optB88-vdW//r2SCAN+rVV10 gives a full inhibitor layer of 1-hexyne (bound by BuCCH → C6H9* + ½ H2) on TiN(100) (clean surface) (1.78 nm² cell, 5.6 molecules per nm²) (remark: r2SCAN+rVV10 missed its lab check on layers' densities and losses; its electronic state is in doubt; the full layer is unfavourable at 200 °C and 100 Pa) an average ΔE of reaction per molecule of -0.78 eV and a reaction energy of putting back the most weakly held molecule of -0.76 eV. DFT-HSE06 gives a nitrogen–boron divacancy (V_N–V_B) in c-boron nitride (charge -1, spin 1/2, about Cs symmetry, nucleus: B with 4 N at 1.48 to 1.60 Å, 3.04 Å from the atom with the most spin, mean of 2 alike) a ¹¹B nuclear quadrupole coupling eQV_zz/h of -1.18 MHz, a ηQ of 0.13, a net unpaired spin inside the atomic Voronoi polyhedron of -0.002 electrons, a Ns↑ − Ns↓ in the atom's PAW sphere of -0.001 electrons and a p-orbital spin population in the atom's PAW sphere of -0.003 electrons. HSE06 + Boltzmann transport with a constant mean free path gives La2MgNi2 (space group P4/mbm) (r2SCAN structure) (remark: not checked against measurements) a transverse orbital magnetoresistance ratio averaged over three axes for field times mean free path of 100 T nm of 2.0 %, a transverse orbital magnetoresistance ratio averaged over three axes for field times mean free path of 1000 T nm of 42 %, an orbital magnetoresistance with field parallel to current (average of three axes, B times mean free path = 100 T nm) of 1.3 % and an orbital magnetoresistance with field parallel to current (average of three axes, B times mean free path = 1000 T nm) of 25 %. r2SCAN+rVV10 predicts that t-phase Hf0.5Zr0.5O2 (space group P42/nmc) with 6.25 cation% Ge (clamped to the polar phase's (111) plane at -1% biaxial strain, in its own lowest orientation, one quasi-random Hf15Zr15Ge2O64 cell) (remark: the tetragonal cell is distorted, and is tetragonal only on average) has a volumetric mass density of 8.069 g/cc and an effective polar optical phonon frequency of 240 cm^-1. PBE0-D3(BJ)//ωB97X-D3(BJ) predicts that the gas-phase ion-pair formation e⁻ + SiCpH3 → SiCpH2⁺ + H⁻ + e⁻ (remark: not checked against measurements) has a thermochemical onset at 0 K of 9.20 eV. DFT-r2SCAN gives an O atom (of a hydroxyl; neighbours Ga at 1.88 Å (which has 4 O), In at 2.15 Å (4 O); H at 0.966 Å; 0.97 Å from the defect) at interstitial H (charge -1; as a hydroxyl; nearest metals Ga at 2.4 Å, In at 2.6 Å, Zn at 2.9 Å, Ga at 3.1 Å and Ga at 3.3 Å) in amorphous InGaZnO_x (In/Ga/Zn molar ratio 1/1/2) (remark: not checked against measurements; a learned potential made the glass; metals trap two of the electrons, and in HSE06 such forms are almost never as stable as charge +1; includes a lasting rearrangement of the glass; without the cell's charged background, about 0.2 eV higher per unit of positive charge; with the core hole its sign may differ) an initial-state O 1s binding energy relative to the average for oxygen in the defect-free film of 0.86 eV and a change in the atom's initial-state O 1s binding energy on introducing the defect of 1.13 eV. r2SCAN-D4/SMD//B3LYP-D4 with no outer waters predicts that the reaction [Mn(H2O)6]²⁺ + C2H3N3 ⇌ [Mn(C2H3N3)(H2O)5]²⁺ + H2O in aqueous solution (ligand, in any protonation state: 1,2,4-triazole) (remark: the same calculation in ωB97M-V/SMD missed its lab check; the method's mean absolute error on like measurements is 8.8 log units) has a log K for binding at 25 °C of -0.2. LAK ΔSCF on r2SCAN geometries gives a Zn atom (neighbours O at 1.95, 1.98 and 2.08 Å; H at 1.75 Å; nearest metal Zn at 2.80 Å; 1.75 Å from the defect) at interstitial H (charge -1; as H on metal; nearest metals Zn at 1.7 Å, Zn at 1.8 Å, Zn at 2.7 Å, Zn at 3.1 Å and Zn at 3.2 Å) in amorphous InGaZnO_x (In/Ga/Zn molar ratio 5/1/6) (remark: not checked against measurements; a learned potential made the glass; usually not the lowest form at this charge; without the cell's charged background, about 0.2 eV higher per unit of positive charge) a Zn 2p binding energy relative to the average for zinc in the defect-free film of 0.03 eV. PBE0-D3(BJ)//ωB97X-D3(BJ) gives the gas-phase dissociative electron attachment e⁻ + ZrCl3(NEt2) → ZrCl3⁻ + NEt2 (remark: not checked against measurements; a ground state's spin is unsure) a thermochemical onset at 0 K of 2.49 eV. PBE0-D3(BJ)/SMD//B3LYP-D4 with no outer waters and a literature proton hydration energy gives the aqueous equilibrium [Ge(C2H4NO2)(OH)3(H2O)] ⇌ [Ge(C2H4NO2)(OH)4]⁻ + H⁺ (ligand, in any protonation state: glycinate) (remark: the same calculation in ωB97M-V/SMD missed its lab check; the method's mean absolute error on like measurements is 4.1 log units) an acid dissociation exponent at 25 °C of 6.7. ωB97M-V//ωB97X-D3(BJ) gives gaseous CH3CHNHCH2CH3 (remark: not checked against measurements; the ion is at best metastable) an adiabatic electron affinity of -0.38 eV. DFT-r2SCAN predicts that N on O's site next to Sn on Hf's site in monoclinic HfO2 (space group P21/c) (charge +4, at a 3-fold site of O, C1 symmetry, atom: the defect's N, with 2 O and 3 Hf as neighbours) has an Einstein wavenumber ν̃_E in the stiffest direction with the remaining atoms held fixed of 870 cm^-1, an Einstein wavenumber along the intermediate principal axis (all other atoms fixed) of 718 cm^-1 and a lowest principal Einstein frequency of the atom with the rest of the lattice held fixed of 371 cm^-1. DFT-r2SCAN gives GaN:Ge with compensating cation vacancies, layered hexagonal with the layers fixed flat, cation-site fractions 18.8% Ge and 6.25% vacant (stress-free, one quasi-random Ga36Ge9N48 cell) (remark: not checked against measurements) a unit-cell parameter a of 3.281 Å and a lattice parameter c of 4.741 Å. RPBE on r2SCAN geometries predicts that glide by [100] on the (001) slip plane of cobalt monosilicide (space group P213) (between atomic planes 1.28 Å apart) (remark: not checked against measurements) has an unstable SFE with both in-plane and out-of-plane relaxation of 1691 mJ/m². ωB97M-V//ωB97X-D3(BJ) predicts that the gas-phase dissociation GaMe2(SiH3)⁻ → GaMe2⁻ + SiH3 (remark: not checked against measurements) has an energy of dissociation at 0 K of 2.33 eV. B2GP-PLYP-D3(BJ)//ωB97X-D3(BJ) predicts that the gas-phase dissociation SiCpH3 → SiH3 + Cp (remark: not checked against measurements) has a dissociation energy at 0 K of 3.00 eV. r2SCAN+rVV10 predicts that an N atom (bonded to 2 C and Ti) of intact adsorbed Ti(NMe2)4 on pristine MgO (100) facet (coverage 0.71 per nm²) has a shortest N-C bond distance of 1.44 Å, a maximum bond distance r_max(N–C) of 1.45 Å, a N-Ti bond distance of 1.97 Å and a vertical offset Δz from the highest non-H atom of the pre-adsorption surface of 4.5 Å. r2SCAN + harmonic transition-state theory gives normal O site near the interface of an amorphous SiO2 film on amorphous InGaZnO4 (model 2) (5.7 Å into the amorphous SiO2 from interface 1, total charge +1, reaction: O-H → H on another O, sought towards the channel's middle) (remark: one path at one site in one model; may include a change elsewhere in the stack; only H's modes are counted; no tunnelling; not checked against measurements) a deuterium kinetic isotope effect (kH/kD) on the forward rate constant at 125 °C of 2.8, a deuterium kinetic isotope effect (kH/kD) on the forward rate constant at 400 °C of 2.0, a ratio of reverse rate constants for H and D, kr(H)/kr(D), at 125 °C of 3.3 and a ratio of reverse rate constants for H and D, kr(H)/kr(D), at 400 °C of 2.2. rev-vdW-DF2 gives an adlayer of CO on Si-terminated IrSi(011) (axes b < a < c) (1.57 nm² cell) (remark: the surface itself rearranges; a forced packing, past saturation) a Φ(θ = 14.0 nm⁻²) of 5.05 eV and a mean Bader partial charge summed over each adsorbate, at 14.0 adsorbates per square nanometer of -0.33 e. ωB97M-V//ωB97X-D3(BJ) gives gaseous BMe2(O2CH) (name: (formato)dimethylborane) (remark: not checked against measurements) an IE_v of 11.04 eV and an adiabatic ionisation potential (AIP) of 9.83 eV. r2SCAN+rVV10 predicts that a gain peak (mostly the antisymmetric deformation of CH3 bonded to Al and Si) in the infrared difference spectrum (after less before, reacting groups only, field normal to the surface, 20 cm-1 line width) of the step SiMe3(NMe2) → SiMe3* + NMe2* on bare AlN(10-10) (0.9 nm² cell) (remark: the product may have lower forms) has a harm. freq. of 1449 cm^-1. harmonic transition-state theory on RPBE//rev-vdW-DF2 gives SiH3SiH* → SiH3* + SiH* on Si-terminated tetragonal MoSi2(112) (remark: the surface itself rearranges) a lg(k_rev/s⁻¹) at 300 °C, site-normalised, unit coverages of 3.2. DFT-r2SCAN predicts that an O atom (bonded to 4 Zn at 1.98 to 2.01 Å) in a-In-Zn-O (cation ratio In:Zn = 1:3) (defect-free, quenched sample 2) (remark: such values missed their lab check; a learned potential made the glass) has a ¹⁷O NMR quadrupolar coupling parameter C_Q of 1.77 MHz and an asymmetry parameter η of the electric field gradient tensor of 0.15. PBEsol + Landauer transport predicts that the interface between hcp Os(0001) and hcp Ru(0001) (listed from the bottom up, strained by up to 0.6%, close-packed rows parallel) (remark: the same calculation in r2SCAN missed its lab check; an idealized interface) has an area-normalized resistance of 0.0742 fΩ m², a mean electron reflectance for upward incidence from the lower Os of 3.97 %, a mean electron reflectance for downward incidence from the upper Ru of 16.4 % and a Landauer–Büttiker conductance per unit area of 1.375 ×10¹⁵ S/m². r2SCAN+rVV10 gives polar orthorhombic (Pca21) HfO2 with Ti on 6.25% of the cation sites ((111) film at +3% biaxial strain, one quasi-random Hf30Ti2O64 cell, uniform polarization reversal with the polar and spacer layers swapping roles) (remark: not checked against measurements) a polarization reversal barrier of 26.3 meV per formula unit, an energy difference between the reversed and initial states at fixed dopant positions of 0.0 meV per formula unit, a switched charge density along c divided by two (Ps) of 38.9 μC/cm² and a spontaneous polarization Ps perpendicular to the film plane of 22.0 μC/cm². r2SCAN ΔSCF predicts that an In atom (neighbours O at 2.04, 2.09, 2.29 and 2.44 Å; H at 1.72 Å; nearest metal Zn at 3.12 Å; 1.72 Å from the defect) at an O vacancy holding two H (charge 0; as two H on metals; the missing O was bonded to 2 In and 1 Zn; nearest metals In at 2.0 Å, Zn at 2.1 Å, In at 2.1 Å, Zn at 3.6 Å and Zn at 3.6 Å) in amorphous InGaZnO4 of low density (5.53 g/cm³) (remark: not checked against measurements; a learned potential made the glass) has an In 3d binding energy relative to the average for indium in the defect-free film of -0.20 eV. r2SCAN + Boltzmann transport with a constant mean free path predicts that Pd3Pb2Se2 (space group R-3m) (r2SCAN structure) (remark: this method missed its lab check; the mean Hall coefficient's sign depends on the scattering that is assumed; the bands' parts of the mean Hall coefficient nearly cancel, so unequal scattering could change even its sign) has an ordinary RH at 295 K (H ∥ a, low-field limit, negative if electron-like) of 1.10 ×10⁻¹⁰ m³/C, an ordinary Hall resistivity per unit field ρH/B at 295 K for weak B along c (negative for electron-like conduction) of 9.61 ×10⁻¹⁰ m³/C and a directional mean of the ordinary Hall coefficient for ωcτ ≪ 1 at 295 K (RH < 0 for electrons) of 3.94 ×10⁻¹⁰ m³/C. r2SCAN+rVV10 on rescaled rev-vdW-DF2 geometries predicts that outward transport of carbon atoms at the NbSi2 (10-12) facet terminated by silicon (1.0 C atoms/nm², from its most stable site up to 2.15 Å deep to that on the surface) (remark: not checked against measurements; a host atom moved far off its site) has an overall energy barrier without zero-point correction of 0.68 eV. RPBE//r2SCAN+rVV10 predicts that the etch step *ReF5 + *F → ReF6(g) (the Re is an adatom, and takes F from the terrace) on Re(0001) with 8.6×10¹⁴ cm⁻² F adsorbed on the terrace (1.05 nm² cell) (remark: not checked against measurements) has a kinetic barrier of 1.38 eV and an activation energy of the reverse reaction, measured from the adsorbed products of 0.02 eV. r2SCAN+rVV10 gives the etch step (*Si)(*SiH)2SiCl + Cl(g) → (*SiH)2SiCl2 + *Si• (Cl• breaking the Si-Si back bond) on Si(110), with one H on each top Si atom (1.25 nm² cell) (remark: without the halogen atom's spin-orbit coupling) a zero-point contribution to the reaction energy, referenced to the separated reactants and taken to the product of 0.03 eV. a collision-limit estimate on CCSD(T)//PBE0-D3(BJ) with Lindemann falloff gives the gas-phase reaction Al(N(CH3)2)2(CH3) → Al(N(CH3)2)(CH3) + N(CH3)2 (remark: not checked against measurements) a log₁₀ kub (s⁻¹), upper bound at T = 300 °C and p(N2) = 100 Pa of -15.6. harmonic transition-state theory on r2SCAN+rVV10//rev-vdW-DF2 predicts that CHNH* → CH* + NH* on Rh(111) (remark: the same calculation in rev-vdW-DF2 missed its lab check on barriers; the slab's lower magnetic state isn't used) has a log10 k_fwd (s⁻¹) at 200 °C of 2.7, a log10 k_fwd (s⁻¹) at 300 °C of 4.5, a log10 k_fwd (s⁻¹) at 400 °C of 5.8 and a lg(k_rev/s⁻¹) at 300 °C, site-normalised, unit coverages of -2.0.